DFT results

Task: estimate the SOGGA result for BeCd4SeTe4 in #119.
Answer: mean electron effective mass 0.09 electron masses

Q: What does PBEsol give for Cd2SeTe in #115?
A: The mean electron effective mass is 0.04 electron masses.

Q: What does WC give for MgO8P2Si in #12?
A: The mean electron effective mass is 0.48 electron masses.

Q: What does r2SCAN give for CdMgO2 in #160?
A: The mean electron effective mass is 0.24 electron masses.

Q: What does HSE06+D3(BJ) give for AgZnCl3 in Cmc21?
A: The mean electron effective mass is 0.36 electron masses.

Task: estimate the HSE06 result for BeMn3S4 in Cm (remark: doubtful).
Answer: mean electron effective mass 1.43 electron masses

Task: estimate the N12 result for NaAsS2 in C2/c.
Answer: mean electron effective mass 0.43 electron masses

Task: estimate the MGGAC result for MgPb2S2Se in #139.
Answer: mean electron effective mass 0.32 electron masses

Task: estimate the HISS result for AgGa2LiSe4 in #82.
Answer: mean electron effective mass 0.19 electron masses

Q: What does PBEsol give for MgZn2WN4 in I-42m?
A: The mean electron effective mass is 0.60 electron masses.

Q: What does PBEsol give for RbSbTe2 in #160?
A: The mean electron effective mass is 0.13 electron masses.

Q: What does HLE17 give for RbKMg2Sb2 in P4mm?
A: The mean electron effective mass is 0.31 electron masses.

Task: estimate the AM05 result for Mg3O7Zn4 in #160.
Answer: mean electron effective mass 0.25 electron masses

Task: estimate the PBEsol result for HgNa2Te2 in #139.
Answer: mean electron effective mass 0.24 electron masses

Task: estimate the PBEsol result for InNaTe2 in #164.
Answer: mean electron effective mass 0.31 electron masses

Q: What does mBJ give for BaBi2O6 in #162?
A: The mean electron effective mass is 0.68 electron masses.

Q: What does r2SCAN+rVV10 give for BiInSe in #11?
A: The mean electron effective mass is 0.13 electron masses.

Q: What does r2SCAN give for Ca2O8Pb3 in #12?
A: The mean electron effective mass is 0.36 electron masses.

Task: estimate the PBEsol result for Ba2MgF6 in I4/mmm.
Answer: mean electron effective mass 0.66 electron masses

Q: What does PBEsol+D3(BJ) give for Cl2INa in #194?
A: The mean electron effective mass is 0.51 electron masses.

Q: What does PBEsol give for BeHg3S4 in #121?
A: The mean electron effective mass is 0.07 electron masses.

Task: estimate the optPBE-vdW result for Al2B2InN5 in #44.
Answer: mean electron effective mass 0.45 electron masses

Q: What does PBEsol give for Al2AsSb in #31?
A: The mean electron effective mass is 0.34 electron masses.

Q: What does r2SCAN give for CaO8P2Zr in #12?
A: The mean electron effective mass is 1.68 electron masses.

Task: estimate the TASK result for AlLi2O4Y in #121 (remark: doubtful).
Answer: mean electron effective mass 2.40 electron masses

Q: What does vdW-DF-cx give for AlNaO4Si in #82?
A: The mean electron effective mass is 0.47 electron masses.

Task: estimate the PBEsol result for GaGeKS3Se in #1.
Answer: mean electron effective mass 0.51 electron masses

Q: What does PBEsol give for LuO6SbZr in #149?
A: The mean electron effective mass is 0.45 electron masses.

Q: What does r2SCAN+SOC give for InGa4P3As2 in I-4m2?
A: The mean electron effective mass is 0.09 electron masses.

Q: What does r2SCAN give for AlGaTe3 in #9?
A: The mean electron effective mass is 0.50 electron masses.

Q: What does r2SCAN give for Mg3Hg4S5Se2 in R3m?
A: The mean electron effective mass is 0.10 electron masses.

Task: estimate the PBEsol result for AsHKNa in #156.
Answer: mean electron effective mass 0.20 electron masses